DFT results

- PbInIO6 (space group P312): DFT (PBEsol) calculated band gap 1.57 eV
- C2H2Cl4 (space group P2_1/c), under 0.5 GPa: HSE06+D3(BJ) calculated band gap 6.65 eV
- Ga3In5P4As4 (space group R3m): HSE06 hybrid DFT calculated band gap 0.73 eV
- RuBeSi (space group I4mm): r²SCAN0 calculated band gap 1.33 eV
- Ni2PtAl3 (space group P3m1): AM05 calculated band gap 0.00 eV
- 2H-LiTaS2 (space group P63/mmc): HSE06@PBE calculated band gap 1.09 eV
- ZrO2 (space group Pbca): r2SCAN meta-GGA calculated band gap 4.35 eV [experimental value: ZrO2 (phase not stated): band gap = 5.8 eV]
- YAlO3 (space group R-3c): DFT (PBEsol) calculated band gap 5.04 eV
- Au3NaGeTe4 (space group P-43m): HSE06 hybrid DFT calculated band gap 0.00 eV
- Na2MgSnSSe3 (space group Cm): HSE06 hybrid DFT calculated band gap 2.05 eV
- CoNb4Zr (space group P4/mmm): HSE06 hybrid DFT calculated band gap 0.00 eV
- SnRu2La2Si (space group P4mm): DFT (PBEsol) calculated band gap 0.00 eV
- MnMgH6 (space group P312): HSE06 hybrid DFT (remark: not the ground state) calculated band gap 0.84 eV
- TiCu2BaS4 (space group I222), under 3 GPa: evGW@r²SCAN calculated band gap 1.93 eV
- Ga3ZnPt4Y2 (space group P-4m2), under uniaxial strain of -3.6% in the [110] direction: PBEsol+SOC calculated band gap 0.00 eV
- Nb2Se9 (space group C2/c): HSE06+D3 calculated band gap 1.60 eV